{"compound": "amorphous SiO2 with 4.1 OH per nm²", "system": "C atom (bonded to H and 2 C; one of 4 alike) of intact adsorbed MgCp2, coverage 0.69 per nm²", "method": "PBEsol ΔSCF on r2SCAN+rVV10 geometries", "remark": "not checked against measurements; one small patch, and a learned potential made the glass; the surface is metastable, as it has a lower form; partly dissociated, with a bond stretched by over 18%", "C 1s XPS chemical shift vs. C bonded to H, 2 C and Mg in gaseous Cp2Mg [eV]": -1.25}